Computed values

Calculations on the (001) surface of NaCdInSb2 (P2/m) with r²SCAN+rVV10 yield a specific surface energy of 0.38 J/m².

Calculations on the (0001) surface of Sb2Po2S (R-3m) with r²SCAN+D4 yield an ionization energy of 4.63 eV.

Calculations on tungsten dioxydiiodide (100) (#87) with r²SCAN+D4 yield a specific surface energy of 0.08 J/m².

With r²SCAN+rVV10, we obtain for Rh2Si2Se (#10) an enthalpy of formation of -0.68 eV per atom.

Calculations on Na4MgWO6 (10-1) (#5) with r²SCAN+rVV10 yield a specific surface energy of 0.97 J/m².

Calculations on YNiNbO5 (#2) with r²SCAN+U yield a volumetric mass density of 5.62 g/cm³ and a formation energy with respect to competing phases of 71 meV/atom.

Calculations on CsNdHgPo3 (#63) with r²SCAN+rVV10 yield a volumetric mass density of 7.67 g/cm³ and a formation energy with respect to competing phases of -32 meV/atom.

With r²SCAN+U+rVV10, we obtain for Bi2CuCoO6 (#2) a volumetric mass density of 8.25 g/cm³ and a formation energy with respect to competing phases of 66 meV/atom.

Calculations on ScAg3GaBi3 (#99) with r²SCAN+rVV10 yield a volumetric mass density of 9.53 g/cm³, a formation energy with respect to competing phases of 69 meV/atom, a crystal binding energy relative to isolated atoms of 3.21 eV per atom and a DOS at the Fermi level of 0.36 per eV per atom.

With DFT (r2SCAN), we obtain for Zr2Nb2Mn6ZnGa (#164) a highest magnetic moment on any atom of 3.25 μB, a saturation magnetic polarisation Js of 0.00 T, a magnitude of the spin polarization at the Fermi level of 0.00 % and a min(E_non-FM) − EFM of -114 meV per magnetic atom.

With DFT (r2SCAN), we obtain for AgAlTi2O6 (#6) a volumetric mass density of 4.95 g/cm³, a formation energy with respect to competing phases of 51 meV/atom, a crystal binding energy relative to isolated atoms of 6.11 eV per atom and a DOS at the Fermi level of 0.08 per eV per atom.

With DFT (r2SCAN), we obtain for Sr3ZrSe5 (#12) a V/N of 29.6 Å³ per atom.

With DFT (r2SCAN), we obtain for K2NiF4-type Sr2HfO4 a magnetic moment per atom of 0.00 Bohr magnetons per atom.

With r²SCAN+rVV10, we obtain for CaAlC2 (#162) (remark: the magnetic order is undecided) a highest magnetic moment on any atom of 0.07 μB, a saturation magnetic polarisation Js of 0.04 T and a magnitude of the spin polarization at the Fermi level of 36 %.

With r²SCAN+rVV10, we obtain for ZnAl2SnO6 (#7) an enthalpy of formation of -2.58 eV per atom.

With r²SCAN+U+rVV10, we obtain for CoMoF7 (#4) an enthalpy of formation of -2.47 eV per atom.

With DFT (r2SCAN), we obtain for SrCo2NbN3 (P21/c) an enthalpy of formation of -0.70 eV per atom.

With r²SCAN+rVV10, we obtain for Th5CdAs4 (I4/m) a magnetic moment per atom of 0.00 Bohr magnetons per atom.

Calculations on TiMn2Rh (#123) with DFT (r2SCAN) yield a volumetric mass density of 7.54 g/cm³, a formation energy with respect to competing phases of 35 meV/atom, a crystal binding energy relative to isolated atoms of 4.57 eV per atom and a DOS at the Fermi level of 0.55 per eV per atom.

Calculations on Cr2Ti3SiO10 (#5) with r²SCAN+U yield a largest altermagnetic band splitting of 0.39 eV, an average altermagnetic spin splitting of 0.126 eV and an energy of the lowest non-altermagnetic order relative to the lowest altermagnetic order of 4.3 meV per magnetic atom.

Calculations on CaHg2As2 (#164) with r²SCAN+rVV10 yield a V/N of 24.2 Å³ per atom.

Calculations on Sr3La2Sb4 (#62) with DFT (r2SCAN) yield a volumetric mass density of 5.39 g/cm³, a formation energy with respect to competing phases of 34 meV/atom and a crystal binding energy relative to isolated atoms of 3.97 eV per atom.

With r²SCAN+rVV10, we obtain for MgMnFeS3 (P4/nmm) a volumetric mass density of 3.41 g/cm³, a formation energy with respect to competing phases of 226 meV/atom, a crystal binding energy relative to isolated atoms of 4.12 eV per atom and a DOS at the Fermi level of 0.03 per eV per atom.

With r²SCAN+rVV10, we obtain for Cd17Br32 (R-3) a V/N of 27.4 Å³ per atom.